Calculated properties

r²SCAN+rVV10 predicts that Zn$_4$InP$_5$ (space group P2/m) has a net spin moment of 0.00 Bohr magnetons per atom. r2SCAN meta-GGA gives SrSnO2 (space group P4/nmm) a net spin moment of 0.00 Bohr magnetons per atom. r2SCAN meta-GGA predicts that KNa$_2$Sc$_2$TiSe$_6$ (space group C2/m) (remark: the magnetic order is undecided) has a net spin moment of 0.03 Bohr magnetons per atom. r2SCAN meta-GGA gives HfNbMn$_3$Al (space group P6$_3$mc) a net spin moment of 0.00 Bohr magnetons per atom. r²SCAN+U+rVV10 gives FeO(OH) (space group R3m) a net spin moment of 0.00 Bohr magnetons per atom. r2SCAN meta-GGA predicts that MgTa (space group P2$_1$/m) has a net spin moment of 0.00 Bohr magnetons per atom. r²SCAN+rVV10 predicts that Sn$_2$OS$_3$ (space group P$\bar{3}$m1) has a net spin moment of 0.00 Bohr magnetons per atom. r2SCAN meta-GGA gives HfZn$_2$ (space group P6$_3$/mmc) a net spin moment of 0.00 Bohr magnetons per atom. r2SCAN meta-GGA predicts that TiRu3B2 (space group Pmm2) has a net spin moment of 0.00 Bohr magnetons per atom. r2SCAN meta-GGA gives K$_2$SnTe$_3$ (space group Cmce) a net spin moment of 0.00 Bohr magnetons per atom. r²SCAN+rVV10 gives SnWO5 (space group P-1) a net spin moment of 0.00 Bohr magnetons per atom. r2SCAN meta-GGA gives Ba$_3$RuP$_3$ (space group C2/m) (remark: the magnetic order is undecided) a net spin moment of 0.03 Bohr magnetons per atom.